Calculated properties

Formula & Space group & System & Method & Remark & Result \\
\hline
unmodified ZrO2(001) in the monoclinic phase & - & ordered monolayer of the phosphonic acid C4H11O3P (R-PO(OH)2 → RPO3H* + H*, R = butyl, H* on a surface anion), 2.48 molecules/nm², 2 per cell & rev-vdW-DF2 & protons moved, so the layer isn't quite the equation's product; includes a rearrangement of the surface & N_gauche in the tails 0 per cell; ⟨N_bonds⟩ (molecule–surface) 4 per molecule; average distance from the adsorbate's O to the surface Zr atoms it is bonded to 2.27 Å \\
substitutional carbon (C_O) with additional hydrogen near the a-HfO2/a-In3GaZn2O8 heterointerface & - & 6.4 Å into the a-In3GaZn2O8 from interface 2 & DFT (r2SCAN) & one site in one model; includes a wider rearrangement of the stack; the passivant doesn't stay bonded at the defect; binding against interstitial H probably comes from the glass's unlike sites, not an attraction; not checked against measurements & H binding energy relative to interstitial H 6.3 Å into a-In3GaZn2O8, positive if bound, E_F at midgap of a-In3GaZn2O8 0.53 eV \\
the reaction MoHCp(CO)3* → MoCp(CO)3* + H* on Mo(110) precovered with 9.1 CO per nm² & - & 1.75 nm² cell & harmonic transition-state theory on r²SCAN+rVV10//rev-vdW-DF2 & the same calculation in rev-vdW-DF2 missed its lab check on clean surfaces' barriers; any barrier to entering the layer is left out; may be too fast, as any rise to the separated fragments isn't counted & log10(reaction probability per collision from the gas) at 300 °C, site blocking by the layer ignored 0.0 \\
amorphous In-Ga-Zn-O (In:Ga:Zn = 2:1:3) & - & O atom (neighbours Ga at 1.87 Å (which has 4 O), Zn at 2.03 Å (4 O), In at 2.06 Å (3 O), Zn at 2.17 Å (4 O); 3.27 Å from the defect) at an O vacancy (charge +2; the missing O was bonded to 2 In and 2 Zn; nearest metals In at 2.4 Å, In at 2.4 Å, Zn at 2.6 Å, Zn at 3.4 Å and Zn at 3.5 Å) & r²SCAN ΔSCF & not checked against measurements; a learned potential made the glass; without the cell's charged background, about 0.2 eV higher per unit of positive charge & ΔBE(O 1s) relative to the O mean in the defect-free film 1.16 eV \\
SiBr2Cl* → SiBr2* + Cl* on the Sc/Si-terminated ScSi(010) surface (lattice constants c < a < b) & - & - & optB88-vdW//rev-vdW-DF2 & the same calculation in rev-vdW-DF2 missed its lab check; the barrier may be too low, as DFT didn't follow the whole path & E_a from the adsorbed reactant 0.10 eV \\
a shorted capacitor of wurtzite Al0.67Sc0.33N (0001) between Ti-ended TiN(111) electrodes & - & 8 cation planes thick, ordered alloy with zigzag chains of the rarer cation, rock-salt TiN strained to fit the film, abrupt single-domain model, with W in place of the metal of the electrode's first plane at its top interface, polarized away from the top interface, planes counted from the interface that the polarization points away from & r²SCAN+rVV10 & not checked against measurements; the electrode is strained by up to 5.6%; an electrode reconstructed & average atoms-in-molecules (AIM) charge per cation in cation layer 7 2.22 e; average atoms-in-molecules (AIM) charge per cation in cation layer 8 1.71 e \\
polar orthorhombic Hf0.5Zr0.5O2 whose cation sites are 6.25% Al and 3.12% Ti, with 1.56% of the O sites vacant to compensate & - & at zero stress, single quasirandom Zr15Hf14Al2TiO63 supercell without domain walls, tensor axes: 1 long axis, 3 along P (P = 0 in fluorite) & r²SCAN+rVV10 & not checked against measurements & effective d33,f of a film clamped by its substrate, along c -4.55 pm/V \\
β-Ga2O3 & - & O_i-In_Ga complex, charge -1, spin 1/2, on the Ga site with 6 O at a mean 2.00 Å, about C1 symmetry, nucleus: O with 2 Ga at 2.02 to 2.10 Å, 2 O at 2.15 to 2.16 Å and 1 In at 2.29 Å, part of the defect and with the most spin & PBEsol on HSE06 geometries & this charge is never the stable one & isotropic hyperfine parameter a for ¹⁷O -24.0 MHz; ¹⁷O anisotropic HFCC A_aniso (A∥ = A_iso + 2A_aniso) -92.7 MHz; ¹⁷O NQCC -7.46 MHz; net unpaired spin inside the atomic Voronoi polyhedron 0.564 electrons \\
polar orthorhombic (Pca21) HfO2 with Y on 6.25% of the cation sites and Ta on 6.25% of the cation sites & - & in-plane lattice fixed to the polar phase's (001) plane at +2% biaxial strain, most stable orientation of this phase, one Hf28Y2Ta2O64 special quasirandom structure & DFT (PBEsol) & not checked against measurements & pseudocubic short-axis length 4.969 Å; intermediate pseudocubic lattice parameter 5.130 Å; largest of the three pseudocubic cell lengths 5.340 Å \\
amorphous Ga-Zn-O with Ga:Zn = 1:1 & - & O atom (bonded to 1 Ga and 3 Zn; 2.95 Å from the defect) at an O vacancy holding one H (charge +1; as H on metal; the missing O was bonded to 2 Ga and 1 Zn; nearest metals Zn at 1.9 Å, Ga at 2.0 Å, Ga at 3.1 Å, Zn at 3.3 Å and Zn at 3.5 Å) & LAK on r²SCAN geometries & such values missed their lab check; a learned potential made the glass & ¹⁷O quadrupole coupling C_Q (eQV_zz/h) -2.31 MHz \\
Zn on S's site in free-standing monolayer 2H-WS2 & - & - & dielectric-dependent range-separated hybrid r²SCAN & such values missed their lab check & trap level E_t − E_v (+/0) 0.73 eV; donor ionization energy (+/0) 2.20 eV; defect level ε(+1/0) with respect to the vacuum level -5.70 eV; acceptor ionization energy (0/−) 2.09 eV; trap depth E_c − E_t (0/−) 0.84 eV; defect level ε(0/-1) with respect to the vacuum level -4.34 eV \\
N2H4(ad) → 2 NH2(ad) on Ru(0001) (CO precoverage: 9.8 nm⁻²) & - & 1.02 nm² surface supercell & optB88-vdW//rev-vdW-DF2 & the same calculation in rev-vdW-DF2 missed its lab check on clean surfaces' barriers; any barrier to entering the layer is left out & transition-state energy referenced to the vapour-phase reactant -1.48 eV \\
amorphous SiO_x (x = 1.75) in a supercell of composition Si40O70 & - & reaction Si-Si + HBr → Si-Br + H-Si of one molecule with one Si-Si bond, at one 2.32 Å bond selected for low transition-state energy, attacked Si coordinated by 3 O and 1 Si, leaving Si by 3 O and 1 Si, its other bonds at 104°, 114° and 115° to the breaking bond & r²SCAN+rVV10 & this method missed its lab check on reaction energies; the glass is a bond-switching model; other bonds change too & Gibbs free energy of reaction at 25 °C with each gas at 1 bar 0.66 eV; Gibbs free energy of reaction at 400 °C with each gas at 1 bar 1.25 eV; Gibbs free energy of reaction at 900 °C with each gas at 1 bar 2.01 eV \\
gas-phase dissociative ionization e⁻ + PdCl2(cod) → PdCl2 + cod⁺ + 2 e⁻ & - & cod: 1,5-cyclooctadiene & PBE0-D3(BJ)//ωB97X-D3(BJ) & not checked against measurements & 0 K thermochemical limit for the reaction 11.03 eV \\
reaction Rh(CH2CHCHCH2)(Cp)* → Rh(CH2CHCHCH)(Cp)* + H* on Rh(100) & - & - & harmonic transition-state theory on RPBE//rev-vdW-DF2 & an adsorbate's ring lies on the surface, and has nearly left its metal; it probably has a faster way to split & lg(k_fwd/s⁻¹) at 200 °C 7.0; lg(k_fwd/s⁻¹) at 300 °C 8.0; lg(k_fwd/s⁻¹) at 400 °C 8.8; common logarithm of the rate constant of the back reaction in s⁻¹ per site, at 300 °C and unit coverages 5.9 \\
monoclinic HfO2 & - & Mg_Hf-F_O complex, charge 0, spin 1/2, on the O site with 3 Hf at a mean 2.08 Å, about C1 symmetry, nucleus: O with 3 Hf at 2.04 to 2.18 Å, 2.64 Å from the atom with the most spin & r²SCAN on HSE06 geometries & this charge is never the stable one & net unpaired spin inside the atomic Voronoi polyhedron 0.080 electrons \\
α-cristobalite SiO2(101) surface with 4.9 single silanols/nm² & - & etch step (*CH2)SiF3 + HF(g) → *CH3 + SiF4(g) (HF breaking the last Si-C back bond), 1.63 nm² supercell & transition-state theory on HSE06-D3(BJ)//r²SCAN+rVV10 with a CCSD(T) cluster correction & r2SCAN+rVV10 missed its lab check on barriers & log10 of the forward rate per vacant site (s⁻¹) from the gas at a reactant partial pressure of 1 Torr and 25 °C -24.0; log10 of the forward rate per vacant site (s⁻¹) from the gas at a reactant partial pressure of 1 Torr and 250 °C -12.8; log10 of the forward rate per vacant site (s⁻¹) from the gas at a reactant partial pressure of 1 Torr and 600 °C -6.7; log₁₀[k(25 °C)/s⁻¹] for reaction from the adsorbed complex -23.0; log₁₀[k(250 °C)/s⁻¹] for reaction from the adsorbed complex -8.0; log₁₀[k(600 °C)/s⁻¹] for reaction from the adsorbed complex 0.0 \\
diamond cubic Si & No. 227 & Se_Si-In_Si complex, spin-1/2 defect with charge 0 in a roughly C_3v configuration & hybrid DFT (HSE06) & probably depends on the cell's size & total indium spin population 0.02 electrons; total selenium spin population 0.03 electrons; total silicon spin population 0.95 electrons \\
TaSi2 & No. 180 & C40-type structure, tensile axis [2-1-10], uniaxial stress state & RPBE & the same calculation in r2SCAN missed its lab check & ideal strength in tension (first peak of the true stress vs. strain curve) 26.6 GPa \\
WF6 adsorbed on fluorinated wurtzite ZnO(0001), with 5.6 bridging F per nm² & - & coverage 0.92 per nm², intact & r²SCAN+rVV10 & the slab has an unscreened polarization field; at best metastable, as a reacted form is lower in r2SCAN+rVV10; a bond of the surface opens & surface deformation energy 1.46 eV; deformation energy of the adsorbate 2.18 eV; E_int between the deformed adsorbate and surface -4.79 eV; nonlocal correlation contribution to the adsorption energy (dispersion) -0.35 eV \\
reaction Ni(CH2CHCH2)(Cp)* → Ni(CH2CHCH2)* + (Cp)* on Ni-terminated δ-Ni2Si(100) (axes b < a < c) precovered with 2.9 N(CH3)2 per nm² & - & 1.05 nm² surface supercell & harmonic transition-state theory on r²SCAN+rVV10//rev-vdW-DF2 & the same calculation in rev-vdW-DF2 missed its lab check on clean surfaces' barriers; the barrier may be too high, as the path starts above the reactants' lowest state; the layer rearranges into a higher form than its reference, and a lower one may exist; may be too fast, as any rise to the separated fragments isn't counted & log10(reaction probability per collision from the gas) at 300 °C, site blocking by the layer ignored -2.0 \\
clean GaN (10-10) facet & - & reaction SiH2Cl2(g) → SiH2Cl* + Cl* (dissociative adsorption; SiH2Cl goes to the Ga atom and Cl to the N atom) at two top atoms that face each other across a trough (bare Ga and bare N), surface cell area 1.32 nm² & HSE06-D3(BJ)//r²SCAN+rVV10 & not checked against measurements & precursor-state adsorption energy before reaction (negative = bound) -0.86 eV; reaction energy from separated reactants to product 0.83 eV \\
intermediate of the gas-phase ligand exchange Ir(acac)(cod) + Al(CH3)2Cl → Ir(cod)Cl + Al(acac)(CH3)2 & - & singlet, with both the old and the new bonds; acac: acetylacetonate, cod: 1,5-cyclooctadiene & ωB97M-V//ωB97X-D3(BJ) & not checked against measurements & enthalpy minus the summed enthalpies of the isolated reactants, all at 298 K -92.7 kJ/mol \\
amorphous In-Ga-Zn oxide (In:Ga:Zn = 2:3:1) & - & Zn atom (neighbours O at 2.05, 2.10, 2.12 and 2.14 Å; H at 1.74 Å; nearest metal Ga at 2.87 Å; 1.74 Å from the defect) at interstitial H (charge -1; as H on metal; nearest metals Zn at 1.7 Å, Zn at 2.0 Å, In at 2.4 Å, In at 2.8 Å and Ga at 3.6 Å) & r²SCAN ΔSCF & not checked against measurements; a learned potential made the glass; usually not the lowest form at this charge; includes a lasting rearrangement of the glass; without the cell's charged background, about 0.2 eV higher per unit of positive charge & ΔBE(Zn 2p) relative to the Zn mean in the defect-free film -0.15 eV \\